Calculations on the Lu-Co-Cu compound LuCo<sub>3</sub>Cu<sub>2</sub> (space group P6/mmm, #191) with DFT-r2SCAN (remark: the magnetic order is undecided) yield a magnetization M of 0.73 μB/atom. Calculations on Cs2KGaP2 (space group Ibam) with DFT-r2SCAN yield a ΔE<sub>f</sub> of -0.56 eV per atom. Calculations on gallium chromium vanadium oxide (GaCrVO<sub>4</sub>) (space group Imma, #74) with r²SCAN+U yield a density of 5.42 g/cc and an energy relative to competing phases of 8 meV/atom. Calculations on strontium manganese rhenium oxide (Sr<sub>2</sub>MnReO<sub>6</sub>) (space group R-3, #148) with r²SCAN+U yield a largest local moment of 4.13 μB, a saturation magnetization of 0.37 T, a magnitude of the spin polarisation P at the Fermi energy of 100 % and an energy advantage of parallel spin alignment over the best alternative arrangement of 56 meV per magnetic atom. Measurements on Sr2MnReO6 (double perovskite, P21/c) find a saturation moment per atom of 0.28 μB (4.2 K, at 5 T). Calculations on Rb2Ba2W3O12 (space group C2) with DFT-r2SCAN yield an average volume per atom of 18.4 A^3/atom. Calculations on lithium gallium iodide (LiGaI<sub>3</sub>) (space group P2<sub>1</sub>/m, #11) with DFT-PBE yield a calculated energy gap of 2.26 eV. Calculations on zirconium niobium oxide (Zr<sub>3</sub>NbO<sub>8</sub>) (space group I-42m, #121) with DFT-r2SCAN yield a magnetization M of 0.00 μB/atom. Calculations on LaFeTeO<sub>6</sub> (space group P-31c, #163) with r²SCAN+U yield a ΔE<sub>f</sub> of -2.20 eV per atom. With DFT-PBE, we obtain for Li4TeCl2 (space group I41/a) an average volume per atom of 20.8 A^3/atom. With DFT-r2SCAN, we obtain for lithium rhenium oxide (LiRe<sub>4</sub>O<sub>12</sub>) (space group I4/mmm, #139) a density of 7.66 g/cc, an energy relative to competing phases of 27 meV/atom, an E<sub>coh</sub> of 5.67 eV per atom and a N(E<sub>F</sub>) of 0.27 per eV per atom. Calculations on the Mn-Ni-Pd compound MnNi<sub>2</sub>Pd (space group P4/mmm, #123) with r²SCAN+rVV10 yield a density of 9.39 g/cc, an energy relative to competing phases of 61 meV/atom, an E<sub>coh</sub> of 4.65 eV per atom and a N(E<sub>F</sub>) of 0.47 per eV per atom. With r²SCAN+rVV10, we obtain for BaSeF (space group C2/m, #12) an average volume per atom of 24.1 A^3/atom.